Ga6CoCa (P4/mmm, No. 123) / r2SCAN (remark: doubtful) / c-axis lattice parameter 8.237 Å
B4PAsSb2 (Pmm2, No. 25) / r2SCAN / electron effective mass m* 0.33 m_e